First-principles data

When In7P3Sb4 (space group Imm2) is calculated with MACE-MPA-0 (machine-learned potential), the formation energy is -0.14 eV/atom.
When Rb4SnO4 (space group P-1) (uniaxial [100] strain of +2%) is calculated with PBE (remark: doubtful), the hole mass (harmonic mean over directions) is 3.157 m_e.
When fcc Sn is calculated with PBE+rVV10L, the elastic constant C44 is 17.13 GPa.
We ran PBEsol on NaLaSn2O6 (space group I-42m) and found that its lattice constant a is 5.603 Å, its lattice constant c is 8.202 Å, its density is 6.388 g/cm³, its mean distance to the nearest neighbour is 2.144 Å, its shortest distance from Na to its first shell of neighbours is 2.577 Å and its longest distance from Na to its first shell of neighbours is 2.802 Å.
We ran PBEsol on ZnCdSeTe (space group Pmm2) (uniaxial [010] strain of -2%) and found that its lattice constant a is 4.269 Å, its lattice constant b is 4.199 Å, its lattice constant c is 18.48 Å, its density is 5.778 g/cm³, its mean distance to the nearest neighbour is 2.577 Å and its shortest distance from Se to its first shell of neighbours is 2.487 Å.
When RbKLa2Te4 (space group C2/m) is calculated with PET-OMat-S+D3(BJ) (machine-learned potential), the formation energy is -1.48 eV/atom.
When ZrPtS4 (space group P2/m) (-1% biaxial strain in the (100) plane) is calculated with PBE+rVV10L, the electron effective mass is 0.42 m_e.
When Ba2SrTi3O9 (space group P4mm) ((100) biaxial strain, ε = +3%) is calculated with PBEsol, the lattice constant c is 12.37 Å, the density is 5.564 g/cm³, the mean distance to the nearest neighbour is 2.071 Å, the shortest distance from Ba to its first shell of neighbours is 2.786 Å, the longest distance from Ba to its first shell of neighbours is 3.043 Å and the strain normal to the (100) plane is -1.947 %.